formula  space group  system  theory  remark  E_form [eV]
Mg4ZrNb3N8  R-3m, rhombohedral  neutral Nb vacancy, relative to the pure elements, supercell of 32 atoms  PBEsol  -  5.34
Pt2Ni3B2  C2/m  neutral B vacancy, 35-atom cell, from the pure elements  vdW-DF2  doubtful: it includes the strain energy of another functional's geometry  -0.12
martensitic NbCo2Sn  -  neutral Sn vacancy (14-fold site), relative to the pure elements, supercell of 32 atoms  r2SCAN  doubtful  2.08
HfTaNbN3  P3m1  neutral Nb vacancy (site 2 of 2), 48-atom cell, from the pure elements  BEEF-vdW  doubtful: it includes the strain energy of another functional's geometry  2.96
La2AsSe  I41/amd, tetragonal  neutral La vacancy, relative to the pure elements, supercell of 32 atoms  LDA  doubtful: it includes the strain energy of another functional's geometry  3.85
HfVS2Se2  -  neutral V vacancy in a sheet, 36-atom cell, from the pure elements  PBEsol  -  3.96
Nb5WCN5  Cm, monoclinic  neutral N vacancy (site 2 of 5), relative to the pure elements, supercell of 36 atoms  PBEsol  -  3.12
Hf4Zr3N7  C2/m, monoclinic  neutral Hf vacancy (site 2 of 2), relative to the pure elements, supercell of 42 atoms  r2SCAN  doubtful  2.48
SnGe7Se7Te  Pmm2, orthorhombic  neutral Ge vacancy (site 1 of 5), relative to the pure elements, supercell of 32 atoms  PBEsol  -  0.54
Ag3Ga2Al6  R-3m, rhombohedral  neutral Ga self-interstitial, relative to the pure elements, supercell of 44 atoms  MS-PBEl  doubtful: it includes the strain energy of another functional's geometry  2.22
Ta3CSe3  -  neutral C vacancy in a sheet, relative to the pure elements, supercell of 28 atoms  BEEF-vdW  doubtful: it includes the strain energy of another functional's geometry  2.24
Hf3S2SeTe3  Cm, monoclinic  neutral Te vacancy (site 3 of 3), relative to the pure elements, supercell of 27 atoms  rVV10  -  2.80
Ti3FeS6  P-31c  neutral Fe vacancy, 40-atom cell, from the pure elements  PBEsol  -  0.89
AcScO3  R-3c, rhombohedral  neutral Ac vacancy, relative to the pure elements, supercell of 40 atoms  r²SCAN+D3(BJ)-ATM  -  13.52
Mg2Ge3O8  P63mc, hexagonal  neutral Mg vacancy (6-fold site), relative to the pure elements, supercell of 26 atoms  r2SCAN  -  10.06
Sc4InBiN2  P-6m2, hexagonal  neutral Bi vacancy, relative to the pure elements, supercell of 32 atoms  r2SCAN  -  0.79
TiNbWN3  P-6, hexagonal  neutral antisite W on the Ti sublattice, relative to the pure elements, supercell of 36 atoms  BEEF-vdW  doubtful: it includes the strain energy of another functional's geometry  3.00
Sc5SbTe5  P-1, triclinic  neutral antisite Te on the Sc sublattice (site 2 of 3), relative to the pure elements, supercell of 33 atoms  HSE06  doubtful: it includes the strain energy of another functional's geometry  2.49
CdSnAsSb  I212121  neutral Sb interstitial, 32-atom cell, from the pure elements  PBEsol  -  2.10
BaMo6Te6  P-6  neutral Mo vacancy (site 1 of 2), 26-atom cell, from the pure elements  PBEsol  -  2.37
FeVO4  Imma, orthorhombic  neutral vanadium vacancy, relative to the pure elements, supercell of 24 atoms  HSE06  doubtful: it includes the strain energy of another functional's geometry  15.42
ZrTi2TaGe2  P4mm, tetragonal  neutral Ta vacancy, relative to the pure elements, supercell of 24 atoms  BEEF-vdW  doubtful: it includes the strain energy of another functional's geometry  2.70
La3Sb  Pm-3m, cubic  neutral N interstitial, supercell size: 32 atoms, chemical potential limit: Sb-rich  MACE-MPA-0 (machine-learned potential)  -  -2.49
NiAuCu2Zn4  R-3m, rhombohedral  neutral Zn vacancy (next to 3 Au, 4 Cu, 1 Ni and 6 Zn), relative to the pure elements, supercell of 32 atoms  PBEsol  -  1.10
ZrSSe  P3m1  neutral S-on-Se antisite (site 1 of 4), 36-atom cell, from the pure elements  rVV10  -  -0.57
MnSb4Se7  C2/m, monoclinic  neutral O interstitial, relative to the pure elements, supercell of 36 atoms  PBEsol  not the ground state; doubtful  -1.48
hP16-WB3  P63/mmc  neutral W vacancy (site 1 of 2), 48-atom cell, B-rich  HSE06  doubtful: it includes the strain energy of another functional's geometry  5.54
Ti2Co3Al  P4/mmm, tetragonal  neutral Co vacancy (next to 4 Al and 4 Ti), relative to the pure elements, supercell of 24 atoms  r2SCAN  -  1.94
Al6P2As3Sb  P3m1, trigonal  neutral antisite P on the As sublattice (site 3 of 3), relative to the pure elements, supercell of 48 atoms  PBEsol  -  -0.23
Mg4Co  I4/m, tetragonal  neutral Co vacancy, supercell size: 60 atoms, chemical potential limit: Co-rich  BEEF-vdW  doubtful: it includes the strain energy of another functional's geometry  0.36
RhAuCuZn  F-43m, cubic  neutral Rh vacancy, relative to the pure elements, supercell of 32 atoms  r²SCAN+D3(BJ)  -  1.01
Sr4PdZn3  Pmm2  neutral Sr vacancy (next to 4 Pd, 6 Sr and 3 Zn), 32-atom cell, from the pure elements  HSE06  doubtful: it includes the strain energy of another functional's geometry  1.63